KMgP3O9 (P-6c2), K on Mg's site, in the growth that favours it most by r²SCAN with HSE06 band edges (remark: further charges may be stable) → formation energy ΔE_f with the Fermi level at the center of the bandgap 0.52 eV
triclinic Nb2MoO8 (P1), Mo_Nb, 1a position (0, 0, 0), optimal growth conditions for forming this defect by r²SCAN with HSE06 band edges (remark: further charges may be stable) → formation energy ΔE_f with the Fermi level at the center of the bandgap -0.58 eV